DFT results

Hf3ZrNb2V2N8 (P1) by DFT-r2SCAN → theoretical energy band gap 0.00 eV
Ti3Rh (Cmcm), (001) facet, 4.4 Å thick film by rev-vdW-DF2 → near-Fermi-level density of states (DOS, window half-width ≈ 0.2 eV) 1.550 states/eV per atom
Ti5Ni5Ge6 (Pm), neutral Ti on the Ni site (site 4 of 4), 32 atoms per supercell, pure elements as reference by DFT (LDA) (remark: doubtful: it includes the strain energy of another functional's geometry) → energy of formation -0.94 eV
FeCoNi2 (P-3m1) by DFT-HSE06 (remark: doubtful: it includes the strain energy of another functional's geometry) → formation energy per atom 0.04 eV/atom
CaZrCu2 (P4/mmm), neutral Cu on the Zr site, supercell size: 32 atoms by DFT-r2SCAN → mean outward NN displacement Δr around the defect -0.090 angstrom, maximum host-atom displacement 0.120 angstrom
ZnCd7SeTe7 (Pmm2) by DFT-r2SCAN → density ρ 5.649 g/cm^3, average nearest-neighbor distance 2.755 angstrom, unit-cell edge length a 4.554 angstrom, unit-cell parameter b 9.151 angstrom, lattice parameter c 12.87 angstrom, average nearest-neighbor distance around Zn (CN = 4) 2.637 angstrom
CoPTe (P21/c), (001) facet, 11.5 Å thick film by DFT-PBEsol → workfunction 4.72 eV
SrAu2Cu (R-3m) by DFT-PBEsol → formation energy per atom -0.42 eV/atom
MgZr2, (10-11) film, about 14 Å thick by DFT-r2SCAN → near-Fermi-level density of states (DOS, window half-width ≈ 0.2 eV) 0.791 states/eV per atom
VNbCSn (P-6m2), (11-20) facet, 4.7 Å thick film by DFT-HSE06 (remark: doubtful: it includes the strain energy of another functional's geometry) → surface formation energy 2.00 J/m^2
CuAg4 (Immm) by vdW-DF3-opt1 → near-Fermi-level density of states (DOS, window half-width ≈ 0.4 eV) 0.274 states/eV per atom
Nb4GeSe8 (C2/m), sheet, 2 layers by r2SCAN+SOC → workfunction 5.62 eV